Computed values

PET-OMAD-S (machine-learned potential) run on FeAs2 (Pnnm), at 10 GPa finished: direction-averaged lattice contribution to the thermal conductivity at 300 K = 48.57 W m⁻¹ K⁻¹, orientation-averaged phonon thermal conductivity at 300 K for isotopically pure material = 48.87 W m⁻¹ K⁻¹